Simulation summary

Compound  Space group  Method  Theoretical VBM–CBM gap [eV]
C12H9ClN2O2Ru  P-1  HSE  3.47